Calculated properties

compound & theory & W$_{sep}$ [J/m²] & minimum distance across the interface d$_{min}$ [Å] & interfacial dipole [eV] \\
\hline
KCl(100)/rhombohedral GeTe(11$\bar{2}$0) interface, coincidence cell 2 & r²SCAN+rVV10 & 0.206 & 3.71 & -0.331 \\
RbLuO$_{2}$(10$\bar{1}$4)/Ho$_{2}$O$_{2}$Se(0001) interface & r²SCAN+rVV10 & 0.992 & 2.27 & -2.22 \\
AgTcO$_{4}$(001)/cubic HfO$_{2}$(110) interface & r²SCAN+rVV10 & 0.806 & 2.18 & 0.814 \\
Xe(110)/RbTbS$_{2}$(10$\bar{1}$4) interface & r²SCAN+rVV10 & 0.126 & 3.65 & -0.187 \\